Computed values

When anatase TiO2 with 1 Zr for Ti in 8 formula units ((101) film at -2% biaxial strain, space group Cm, the ideal anatase cell's axes, single domain at 0 K and fixed strain) is calculated with LDA (remark: the same calculation in r2SCAN+rVV10 missed its lab check), the minimum principal static relative permittivity is 22.1, the intermediate principal component of the diagonalized static dielectric tensor is 39.6 and the static dielectric constant ε_s (largest principal component) is 62.9.